mBJ run on ordered Ge0.5Sn0.5S (Pma2) finished: electron effective mass = 0.34 electron masses
rVV10 run on Ruddlesden-Popper ZrSr2O4 (remark: doubtful) finished: electron effective mass = 0.53 electron masses
DFT (LDA) run on barium lead hafnium oxide BaPbHf2O6 (P4/mmm), (001) in-plane biaxial strain of -3%, no out-of-plane cell relaxation finished: electron effective mass = 0.75 electron masses
DFT-PBE run on Pb3Ti2SnO9 (Pm), +1.6% uniaxial strain along [010], other dimensions held finished: electron effective mass = 1.47 electron masses
DFT-PBEsol run on ordered Cd0.8Mg0.2Se0.4Te0.6 (Imm2) finished: electron effective mass = 0.08 electron masses
GLLB-SC run on calcium zinc phosphide CaZn2P2 (P-3m1) finished: electron effective mass = 0.33 electron masses
DFT-r2SCAN run on Li2PbSb2O7 (I4/mmm) finished: electron effective mass = 0.43 electron masses
PBE+D3(BJ) run on MgZnTe2 (P-4m2), +2.4% biaxial strain in the (110) plane finished: electron effective mass = 0.12 electron masses
DFT-PBE run on yttrium niobium oxide YNbO4 (P4/nbm) finished: electron effective mass = 3.61 electron masses
DFT-r2SCAN run on SnGeHf2O6, sheet, +0.5% biaxial strain in its plane finished: electron effective mass = 1.16 electron masses
DFT-PBEsol run on Ba3SrZr2Hf2O12 (I4mm) finished: electron effective mass = 0.50 electron masses
DFT-PBEsol run on copper manganese oxide CuMnO2 (P-1), pressurized to 2.5 GPa finished: electron effective mass = 0.86 electron masses
DFT (LDA) run on α-GaPO4 (P3121) finished: electron effective mass = 0.51 electron masses
optB88-vdW run on barium zirconium oxide Ba3Zr2O7 (I4/mmm), [110], [001] shear strain component = +3% finished: electron effective mass = 0.53 electron masses
DFT-PBEsol run on barium lead titanium oxide Ba2PbTiO6 (Pmm2), -3.6% strain along the [100] axis, no transverse cell relaxation finished: electron effective mass = 0.28 electron masses
GFN1-xTB (tight binding) run on SiGe (Pmm2), +3% biaxial strain in the (001) plane, other dimensions held (remark: doubtful: the gap is so narrow that the bands may be inverted) finished: electron effective mass = 0.13 electron masses
DFT-r2SCAN run on ordered InP0.5As0.5 (Ima2) finished: electron effective mass = 0.04 electron masses
DFT-PBEsol run on ordered Sn0.75Ge0.25O2 (Pmmm), -1.5% equibiaxial strain in (001) finished: electron effective mass = 0.20 electron masses
rev-vdW-DF2 run on GeBr4 (P-43m), +1.5% equibiaxial strain in (001) (remark: doubtful) finished: electron effective mass = 0.51 electron masses
DFT-PBE run on MgSiO3 (R32) finished: electron effective mass = 0.38 electron masses
DFT (LDA) run on Tl2TeCl6 (Fm-3m), -0.75% equibiaxial strain in (001) finished: electron effective mass = 0.42 electron masses
DFT-PBEsol run on HfGeSiO6 (P2) finished: electron effective mass = 0.64 electron masses
DFT-PBEsol run on yttrium lutetium oxide YLuO3 (P3m1) (remark: doubtful) finished: electron effective mass = 0.47 electron masses
DFT (LDA) run on bismuth selenide Bi2Se3 (Pnma), pressurized to 3 GPa finished: electron effective mass = 0.30 electron masses; vs observed: Bi2Se3 (R-3m) at ambient pressure: electron mass = 0.155 m_e